First-principles data

With DFT (r2SCAN), we obtain for an O atom (bonded to 2 In, 1 Ga and 1 Zn; 2.77 Å from the defect) at an O vacancy holding one H (charge -1; as H on metal; the missing O was bonded to 1 In, 1 Ga and 1 Zn; nearest metals In at 1.6 Å, Ga at 1.7 Å, Zn at 2.5 Å, Zn at 2.7 Å and Ga at 3.7 Å) in a-InGaZnO4 (remark: such values missed their lab check; a learned potential made the glass; metals trap two of the electrons, and in HSE06 such forms are almost never as stable as charge +1) a NQCC C_Q for ¹⁷O of -3.08 MHz and an EFG tensor asymmetry of 0.26.